DFT results

* PtPdSe4 (space group Pca21): MACE-MPA-0 (machine-learned potential) ΔEf -0.25 eV per atom
* Mn2TiP2 (space group I4/mmm): r2SCAN ΔEf -0.56 eV per atom